{"compound": "bare θ-TaN(0001), ending in Ta", "system": "ordered monolayer of the amine C4H11N (R-NH2 → RNH2*, R = butyl), 3.84 molecules per nm², 2 per cell", "method": "optB88-vdW on rev-vdW-DF2 geometries", "remark": "not checked against measurements; noisy by about 0.05 eV", "bare-surface work function Φ0 [eV]": 5.26}